- sinoite (Si2N2O), Al_Si-Al_Si, charge state +1, total spin 3/2, approximate point group C1: HSE total aluminum spin population 0.00 electrons, total nitrogen spin population 2.80 electrons, total oxygen spin population 0.21 electrons, total silicon spin population -0.01 electrons
- non-crystalline Ga-Zn oxide of metal composition Ga:Zn = 1:2, Zn atom (bonded to 3 O; to 4 O without the defect; 2.36 Å from the defect) at an O vacancy holding two H (charge +2; as one H on metal and a hydroxyl; the missing O was bonded to 4 Zn; nearest metals Zn at 1.8 Å, Zn at 1.9 Å, Zn at 2.1 Å, Zn at 2.4 Å and Zn at 3.4 Å): r²SCAN (remark: not checked against measurements; a learned potential made the glass; without the cell's charged background, about 0.2 eV higher per unit of positive charge; with the core hole its sign may differ) Zn 1s BE shift (initial state only) vs. mean Zn BE of the defect-free film 1.29 eV, initial-state chemical shift of the Zn 1s XPS binding energy from the same atom's defect-free value 0.75 eV
- amorphous In-Ga-Zn-O (In:Ga:Zn = 2:1:1), O atom (bonded to 4 In at 2.02 to 2.37 Å), pristine structure from quench run 8: r²SCAN (remark: such values missed their lab check; a learned potential made the glass) ¹⁷O C_Q -2.25 MHz, electric-field-gradient (EFG) asymmetry η 0.27
- unmodified molybdenum (110), ordered monolayer of C6H6O (R-OH → RO* + ½ H2, R = phenyl), grafting density 4.77 molecules/nm², 2 per simulation cell: rev-vdW-DF2 (remark: this kind of calculation missed its lab check; such tilts were far too large) mean θ_tilt (tail axis to surface normal) 9 deg